Calculated properties

When the etch step (*O)3Si(OH) + SF4(g) → (*O)3SiF + SF3(OH)(g) (SF4 replacing OH) on α-cristobalite SiO2(101) with 4.9 single silanols per nm² (1.63 nm² cell) is calculated with ωB97M-V//r2SCAN+rVV10 (remark: r2SCAN+rVV10 missed its lab check on barriers), the activation barrier relative to the adsorbed state is 1.02 eV, the transition-state energy relative to the separated reactants is 0.56 eV, the reverse barrier height referenced to the adsorbed products is 1.03 eV and the highest overall barrier between any state and a later state, with the desorption step counted is 1.02 eV.
We ran HSE06-D3(BJ)//r2SCAN+rVV10 with a CCSD(T) cluster correction on the reaction SiCl4(g) + H* → SiCl3* + HCl(g) (exchange with a surface group; the two bonds swap partners) at a surface Si atom on H/Si(111) (simulation box cross-sectional area: 1.15 nm2) (remark: not checked against measurements) and found that its energy barrier relative to the adsorbed reactants is 2.98 eV, its transition-state energy relative to the separated reactants is 2.59 eV, its reverse activation barrier Ea,r with respect to the adsorbed products is 2.40 eV and its overall barrier height including desorption, max(Ej − Ei) over all states i and later states j is 2.98 eV.
When the etch step (*Ge)(*GeH)(*Si)SiH + H2O(g) → (*GeH)(*Si)SiH(OH) + *GeH (H2O breaking the Si-Ge back bond) on Si0.5Ge0.5(100)-2×1 with one H saturating the dangling bond of each dimer atom (reacting Si initially bonded to H (1.49 Å), Si (2.36 Å), Ge (2.40 Å) and Ge (2.45 Å), breaking the 2.40 Å bond, cell area 1.22 nm²) is calculated with HSE06-D3(BJ)//r2SCAN+rVV10 (remark: r2SCAN+rVV10 missed its lab check on barriers; one random arrangement of the alloy), the activation barrier relative to the adsorbed reactants is 1.48 eV, the transition-state energy relative to the separated reactants is 1.25 eV, the backward activation energy Ea,b is 1.06 eV and the overall energy barrier (largest rise from any state to a later one) is 1.48 eV.